Crystal; Case; Method; Remark; Result
oxygen vacancy (V_O) close to the interface between amorphous HfO₂ and amorphous Al₂O₃; at a depth of 1.9 Å in amorphous Al₂O₃ from interface 1; r²SCAN; "one site in one model; a metastable level in HSE06; the same calculation in HSE06 missed its lab check"; trap energy ET − EV for the +1/0 transition, with respect to the a-HfO₂ valence band 2.80 eV
V_O with 2 N substituting for 2 adjacent O, near the amorphous HfO₂/amorphous SiO₂ interface; at a depth of 0.3 Å in amorphous HfO₂ from interface 1; TASK; "one site in one model; a metastable level in HSE06; includes a wider rearrangement of the stack; the same calculation in HSE06 missed its lab check"; "trap energy ET − EV for the +1/0 transition, with respect to the a-HfO₂ valence band 0.02 eV; trap energy ET − EV for the 0/-1 transition, with respect to the a-HfO₂ valence band 4.68 eV; trap energy ET − EV for the -1/-2 transition, with respect to the a-HfO₂ valence band 3.44 eV"